According to DFT-r2SCAN, Sb2O2S (space group C2/c) has a CBM effective mass of 0.44 m₀.
At the DFT (LDA) level, CaAl₂C₂ (space group P3̄m1) shows a CBM effective mass of 0.38 m₀.
According to DFT-PBEsol, SrBiBO4 (space group C2/m) (remark: doubtful) has a CBM effective mass of 0.72 m₀.
According to DFT-PBEsol, BaSrMg₃O₅ (space group Imm2) has a CBM effective mass of 0.42 m₀.
According to mBJ, MgGeN2 (space group R3m) has a CBM effective mass of 0.23 m₀.
At the DFT-PBEsol level, NbPtIn (space group F4̄3m) shows a CBM effective mass of 0.12 m₀.
According to DFT-PBEsol, BaSrCdAs₂ (space group Cmc2₁) has a CBM effective mass of 0.11 m₀.
According to TASK, ScSn₂TaO₆ (space group Amm2) (remark: doubtful) has a CBM effective mass of 1.29 m₀.